Calculated properties

Within HISS+SOC, the point defect V_O⁰ (site 3 of 3) in orthorhombic bismuth gallium oxide BiGaO3 (#26) (30-site supercell) is found to have a calculated widest DOS gap near the Fermi level E_F of 2.140 eV and a calculated energy separation between the highest filled and lowest empty states of 2.140 eV.